Calculated properties

Calculations on rock-salt CsF (space group Fm-3m) with WC yield a mean electron effective mass of 0.41 electron masses.
Calculations on KBiTi₂O₆ (space group Fm3̄m) (under 6 GPa pressure) with revPBE yield a mean electron effective mass of 0.29 electron masses.